According to r2SCAN+rVV10, a neutral As vacancy in AlB2PAs2 in Imm2 (30-atom cell, from the pure elements) (remark: doubtful: it includes the strain energy of another functional's geometry) has a formation energy E_f of 4.64 eV.
According to r2SCAN+rVV10, Zr4OsRu3Fe4Sn4 in P-43m has an atomic volume of 15.7 Å^3/atom.
According to r2SCAN, an Au_Ag center (next to 3 In and 6 Sr) in SrAgIn in P31m (1 in 9) has a cell length a of 7.911 angstrom, a c of 4.493 angstrom, a mean dopant–neighbour distance over the 9 closest atoms of 3.192 angstrom and a relative change in mean atomic volume of -0.337 %.
According to HISS, BaSr4O5 in C2/m has a calculated E_g (direct) of 5.145 eV and a hole eff. mass (directional harmonic avg.) of 1.533 m_0.